First-principles data

With r²SCAN, we obtain for a film, in (100) orientation, of Ge1 N4 Si1 Sn1 (about 14 Å thick (on the ordered crystal's own axes)) a CBM depth below vacuum of 4.9 eV. With r2SCAN+rVV10, we obtain for an isolated sheet of Bi1 Sb1 Se3 (#160) (1 layer) (remark: doubtful) a CBM depth below vacuum of 5.0 eV. Calculations on Nb2 Se3 (010) (#11) (5.2 Å film) with GGA-PBE yield a CBM depth below vacuum of 4.4 eV. With HSE, we obtain for rock-salt RbF (001) (11.5 Å film) a CBM depth below vacuum of 0.6 eV. Experiment gives TiO2 (phase not stated) an electron affinity of 4 eV. With GGA-PBE, we obtain for baddeleyite-type TiO<sub>2</sub> (001) (#14) (5.0 Å film) a CBM depth below vacuum of 4.7 eV. In experiments on GaSe (phase not stated), the electron affinity is 3.35 eV. Calculations on an isolated sheet of gamma-GaSe (3 layers) with LDA (remark: doubtful) yield a CBM depth below vacuum of 4.5 eV. With GGA-PBE, we obtain for ilmenite-type MgSiO<sub>3</sub> (0001) (13.7 Å film) a CBM depth below vacuum of 1.1 eV. When MgO (Fm-3m) is measured, the electron affinity is 1 eV. Calculations on the (110) surface of MgO (F-43m) (6.5 Å film) with GGA-PBEsol yield a CBM depth below vacuum of 2.8 eV. With GGA-PBE, we obtain for Mg3 P2 (111) (#224) (7.0 Å film) a CBM depth below vacuum of 2.9 eV. With HSE, we obtain for lonsdaleite Si (0001) (19.1 Å film, hydrogen-capped) a CBM depth below vacuum of 3.6 eV. Calculations on the (100) surface of MgZn5O6 (C2) (14.5 Å film) with GGA-PBEsol yield a CBM depth below vacuum of 4.9 eV. With vdW-DF-cx, we obtain for an isolated sheet of Ge1 Se4 Sn1 (#10) (2 layers) a CBM depth below vacuum of 5.8 eV. Calculations on a sheet of BiSbSe2Te (R3m) (2 layers) with PBE+D3(BJ) yield a CBM depth below vacuum of 4.7 eV. Calculations on Cd1 Se1 Te1 Zn1 (11-20) (#160) (8.8 Å film) with HSE06@PBE yield a CBM depth below vacuum of 3.8 eV. With GGA-PBEsol, we obtain for the (100) surface of InCl (Cmcm) (4.3 Å film) a CBM depth below vacuum of 3.2 eV. With HSE06@PBE, we obtain for the (001) surface of rock-salt MgS (Fm-3m) (7.8 Å film) a CBM depth below vacuum of 2.4 eV. When Te (hexagonal, P3121) is measured, the electron affinity is 4.44 eV. With GGA-PBE, we obtain for trigonal Te (0001) (11.9 Å film) a CBM depth below vacuum of 5.5 eV. With PBE+D3(BJ), we obtain for the (11-20) surface of Cd3Hg2S3Se2 (R3m) (6.4 Å film) a CBM depth below vacuum of 4.2 eV. Calculations on an isolated sheet of Ga3 In1 Se4 (#8) (2 layers) with HSE06@PBE (remark: doubtful) yield a CBM depth below vacuum of 3.8 eV. Calculations on Ge1 Sc2 Se2 Te2 (100) (#44) (14.0 Å film) with GGA-PBEsol yield a CBM depth below vacuum of 4.2 eV. Calculations on As2 K4 Zn1 (11-20) (#166) (5.7 Å film) with PBEsol+D3(BJ) yield a CBM depth below vacuum of 0.6 eV. Calculations on monoclinic Cu<sub>2</sub>SnS<sub>3</sub> (010) (11.6 Å film) with r²SCAN yield a CBM depth below vacuum of 4.7 eV. With rVV10, we obtain for an isolated sheet of Ga1 In1 S2 (#186) (2 layers) (remark: doubtful) a CBM depth below vacuum of 5.3 eV. With GGA-PBEsol, we obtain for Na1 O2 Sb1 (110) (#15) (9.2 Å film) a CBM depth below vacuum of 2.3 eV. With WC, we obtain for Ge1 Li2 O3 (100) (#36) (4.8 Å film) a CBM depth below vacuum of 2.1 eV. Calculations on rutile GeO<sub>2</sub> (100) (#136) (13.3 Å film) with PBE+D3(BJ) yield a CBM depth below vacuum of 6.2 eV. With PBE+D3(BJ), we obtain for an isolated sheet of Pt1 Se4 Sn1 (#12) (2 layers) a CBM depth below vacuum of 4.8 eV. When SiO2 (amorphous) is measured, the electron affinity is 0.9 eV (300 K, approximate). Calculations on the (001) surface of alpha-cristobalite SiO2 (P41212) (7.1 Å film) with GGA-PBE yield a CBM depth below vacuum of 4.6 eV. With GGA-PBE, we obtain for M'-YTaO<sub>4</sub> (010) (#13) (11.1 Å film) a CBM depth below vacuum of 3.4 eV. Calculations on Al2 Ga1 In2 P5 (11-20) (#160) (6.0 Å film) with GGA-PBEsol yield a CBM depth below vacuum of 4.9 eV. Calculations on an isolated sheet of CdI2-type HfS<sub>2</sub> (2 layers) with LDA yield a CBM depth below vacuum of 5.5 eV. Calculations on Al2 Ga1 In1 O6 (10-10) (#164) (8.2 Å film) with GGA-PBEsol yield a CBM depth below vacuum of 4.4 eV.